DFT results

As2SeS2 (P2_1/c), S(As), site 4e at 0.05 0.13 0.28 by r2SCAN+rVV10 with HSE06 band edges (remark: further charges may be stable) → PL band width W(300 K) for hole capture by the -1 state 0.33 eV
C3H9AsN6O4 (P-1), (011) surface, ending in H over H2O2 by r2SCAN+rVV10 → surface relaxation Δz of the outer H atoms (relative to the slab center, outward positive) 0.03 Å
Y2ScInS6 (R3), Sn(In) by DD-RSH-CAM → (+1/0) thermodynamic transition level above the valence band edge 1.99 eV, (+1/0) thermodynamic transition level below the conduction band edge 1.09 eV, (0/-1) thermodynamic transition level above the valence band edge 2.00 eV, (0/-1) thermodynamic transition level below the conduction band edge 1.09 eV
Hg2P2O7·2H2O (P-1), Mg(Hg), site 2i at 0.19 0.23 0.02 by r2SCAN with HSE06 band edges → (+1/0) thermodynamic transition level above the valence band edge 0.90 eV, (+1/0) thermodynamic transition level below the conduction band edge 2.88 eV
BaTa2V2O11 (R-3m), O vacancy, site 9d at 0.5 0 0.5 by r2SCAN with HSE06 band edges (remark: further charges may be stable; By its imaginary polar vibration the perfect crystal would distort at 0 K, and these numbers are for the undistorted form) → (+2/+1) thermodynamic transition level above the valence band edge 3.23 eV, (+2/+1) thermodynamic transition level below the conduction band edge 0.86 eV
α-Al2O3 (R-3c), interstitial H next to interstitial O by PBE0 (remark: the host may rearrange around H_i–O_i(-3)) → (-1/-3) thermodynamic transition level above the valence band edge 6.91 eV
stannite-type copper zinc germanium selenide, Sb(Ge) by r2SCAN with HSE06 band edges → zero-phonon transition energy for hole capture by the q = 0 defect 0.50 eV, reorganization energy for hole capture by the q = 0 defect 0.19 eV, average vibrational quantum for hole capture by a center of charge 0 20 meV, lower limit of the Huang-Rhys parameter for hole capture at q = 0 9.3, ΔEb (classical, nonradiative hole capture, q = 0) 0.13 eV, PL peak position for radiative hole capture by the 0 charge state 0.31 eV
triclinic gadolinium pyrosilicate(010), O (out of 3 O) termination above O, 2 O (out of 3 O) and Si, from the bulk band edges by HSE06 → electron affinity (EA) 1.9 eV